Calculated properties

Crystal & Symmetry & Case & Functional & Remark & Result & lab value \\
\hline
hexagonal WO3 & P6/mmm & Mn substituting for W, 16.7% Mn & r2SCAN & - & calculated largest energy gap near the Fermi level 0.683 eV; calculated E_LUMO − E_HOMO 0.000 eV & WO3 (hexagonal, P6/mmm): optical gap = 3.17 eV (nanostructure, hydrothermal nanosheet film grown with 20% ethanol, UV-Vis Tauc plot) \\
YFe2Ga2C & P4/mmm & substitutional Zr impurity at the Y site, 1 in 4 & PET-OMAD-S (machine-learned potential) & - & substitution energy 0.50 eV & - \\
Bi3AsSe3 & P21/m & - & PBEsol+D3(BJ) & - & calculated largest energy gap near the Fermi level 0.578 eV; calculated E_LUMO − E_HOMO 0.578 eV & - \\
Rh6NiAl5 (0 1 0) surface & Cmmm & 12.6 Å film & N12 & - & magnetic moment 0.09 μ_B/atom & - \\
ordered GeSb2S0.5Te3.5 & Pm & neutral interstitial Ge, 28-atom cell & MGGAC & - & calculated largest energy gap near the Fermi level 0.286 eV; calculated E_LUMO − E_HOMO 0.000 eV & - \\
InSiS3 & - & neutral Si-on-In antisite defect in a sheet, 30-atom cell & r2SCAN & doubtful & valence band maximum below the vacuum level 4.96 eV & - \\
Nb4MoCN4 & P3m1 & neutral vacant Mo site, 40-atom cell & r2SCAN & - & mean outward NN displacement Δr around the defect 0.114 Å; largest atomic shift in the host crystal 0.185 Å & - \\
InSn & Pmmn & (001) surface, 13.4 Å film & rev-vdW-DF2 & - & DOS near EF (about ±0.2 eV) 0.418 states/eV per atom & - \\